{"formula": "Ga2AlP3", "sg": "Cc", "case": "(010) slab, 17.3 Å thick layer", "xc": "HSEsol", "calculated direct gap E_g,dir [eV]": 2.365}
{"formula": "H8CdC4N6S4", "sg": "P-1", "case": "neutral S self-interstitial, 46 atoms per supercell", "xc": "r²SCAN+D3(BJ)", "largest displacement magnitude among host-lattice atoms [Å]": 0.842}
{"formula": "K2FeO6I", "sg": "Fm-3m", "case": "neutral Fe-on-I antisite defect, 40 atoms per supercell", "xc": "r2SCAN", "remark": "not the ground state", "M_tot per cell [μB]": 25, "maximum spin magnetic moment on a single atom [μB]": 4.051}
{"formula": "In2Ga2SnO8", "sg": "C2/m", "case": "neutral O-site vacancy (next to 3 Ga and 1 In), relative to the pure elements, supercell of 39 atoms", "xc": "SevenNet-0 (machine-learned potential)", "remark": "doubtful: it relaxed to a cell whose proportions differ from the given one's by over 8%", "defect formation energy [eV]": 3.23}
{"formula": "HfSnSe4", "sg": "P-1", "xc": "r²SCAN+D3(BJ)", "lattice parameter a [Å]": 3.775, "unit-cell parameter b [Å]": 6.632, "cell parameter along the c axis [Å]": 6.648, "density [g/cm3]": 6.455, "average nearest-neighbour interatomic distance [Å]": 2.679, "mean interatomic distance between hafnium and its 6 nearest neighbouring atoms [Å]": 2.683}
{"formula": "Y3PtGa3", "sg": "P-1", "xc": "r2SCAN", "lattice parameter a [Å]": 4.325, "unit-cell parameter b [Å]": 5.753, "cell parameter along the c axis [Å]": 13.59}
{"formula": "davemaoite (CaSiO3)", "sg": "Pm-3m", "case": "substitutional Pd on the Si site, 25% Pd doping", "xc": "B1WC", "calculated max. energy gap near E_F [eV]": 3.580, "calculated gap between the highest occupied and lowest unoccupied levels [eV]": 2.602}
{"formula": "VCo3Ga2", "sg": "P4/mmm", "case": "(110) slab, 7.6 Å thick layer", "xc": "PBEsol", "electronic DOS in a window of about ±0.2 eV centered on the Fermi energy [states/eV per atom]": 1.046}
{"formula": "NbRu2RhAl2", "sg": "P4mm", "case": "substitutional Ag on the Ru site (14-fold site), substitution level 1/8", "xc": "r2SCAN", "lattice parameter a [Å]": 3.016, "cell parameter along the c axis [Å]": 9.415, "average distance from the impurity site to the 14 nearest atoms [Å]": 2.886, "change in cell volume per atom [%]": 0.490}
{"formula": "InGaO3 II", "case": "substitutional Ru on the In site, substitution level 1/6", "xc": "optB88-vdW", "remark": "doubtful: it includes the strain energy of another functional's geometry", "substitution energy E_sub [eV]": 2.41}
{"formula": "AlSnS2", "sg": "R-3m", "case": "neutral S-site vacancy, relative to the pure elements, supercell of 28 atoms", "xc": "HSE06", "remark": "doubtful: it includes the strain energy of another functional's geometry", "defect formation energy [eV]": 0.98}
{"formula": "Sc4CuC2Sb", "sg": "P-6m2", "case": "neutral Sc-site vacancy (site 2 of 2), relative to the pure elements, supercell of 32 atoms", "xc": "MACE-MPA-0 (machine-learned potential)", "defect formation energy [eV]": 3.51}
{"formula": "LaGaSbBi", "sg": "C2221", "xc": "HSE03", "calculated bandgap energy [eV]": 0.00}
{"formula": "AgAlS2", "sg": "P3m1", "case": "substitutional Hg on the Al site, substitution level 1/9", "xc": "PBEsol", "substitution energy E_sub [eV]": 3.56}
{"formula": "chalcocyanite (CuSO4)", "case": "neutral Cu-site vacancy, 48 atoms per supercell", "xc": "PBEsol", "remark": "not the ground state; doubtful: the moment doesn't fit the electron count, so bands are partly filled on this k-mesh", "electronic DOS in a window of about ±0.4 eV centered on the Fermi energy [states/eV per atom]": 0.343, "DOS spin polarization near E_F [%]": -19.89, "M_tot per cell [μB]": 6.443, "maximum spin magnetic moment on a single atom [μB]": 0.699}
{"formula": "YSc2S3", "sg": "P-3m1", "xc": "HISS", "electronic DOS in a window of about ±0.4 eV centered on the Fermi energy [states/eV per atom]": 0.424}
{"formula": "Mg2SnSiP4", "sg": "I-4", "case": "substitutional Bi on the Sn site, substitution level 1/8", "xc": "GW (G0W0 from r²SCAN)", "calculated max. energy gap near E_F [eV]": 0.923, "calculated gap between the highest occupied and lowest unoccupied levels [eV]": 0.519}
{"formula": "TiSi2C3", "sg": "P3m1", "case": "(11-20) slab, 4.7 Å thick layer", "xc": "vdW-DF3-opt1", "electron work function [eV]": 4.66}
{"formula": "YCd2BiO6", "sg": "R3", "xc": "PBEsol", "calculated gap between the highest occupied and lowest unoccupied levels [eV]": 1.070}
{"formula": "hcp Al", "sg": "P63/mmc", "case": "substitutional Ge impurity, 1.39% Ge doping", "xc": "r2SCAN", "lattice parameter a [Å]": 2.827, "cell parameter along the c axis [Å]": 4.653, "average distance from the impurity site to the 12 nearest atoms [Å]": 2.843, "change in cell volume per atom [%]": 0.581}
{"formula": "Cd2STe", "sg": "Pmn21", "case": "(100) slab, 8.7 Å thick layer", "xc": "HSEsol", "calculated bandgap energy [eV]": 2.32}
{"formula": "YTiIr2Al", "sg": "I-4m2", "case": "(100) surface, 8.0 Å film", "xc": "r2SCAN", "electronic DOS in a window of about ±0.2 eV centered on the Fermi energy [states/eV per atom]": 0.776}
{"formula": "Ag6Cu", "sg": "R-3", "case": "neutral N interstitial, 28-atom cell, Cu-rich", "xc": "PET-OMat-S (machine-learned potential)", "defect formation energy [eV]": 2.46}
{"formula": "Mg4Pd5Au", "sg": "P4/mmm", "case": "(101) surface, 12.6 Å film", "xc": "r2SCAN", "specific surface energy [J/m2]": 1.46}